| crystal | system | theory | remark | EB(Ge 3d5/2) (adsorbate-free surface E_vac = 0, calibrated to one experimental line) [eV] | Ge 3d5/2 chemical shift referenced to the substrate's own Ge 3d5/2 line [eV] |
|---|---|---|---|---|---|
| clean Ge(100)-p(2×2) with buckled dimers | surface Ge atom (bonded to 3 Ge, and to N of the adsorbate; 0.5 Å below the adsorbate-free surface's top heavy atom) beside the adsorbed product of the step NH3 → NH2* + H* (NH3 dissociates at a bond to H), coverage 0.78 × 10¹⁴ cm⁻² | PBEsol ΔSCF on r2SCAN+rVV10 geometries | a 3p hole stands in for the 3d one; the product may have lower forms | 34.05 | 0.23 |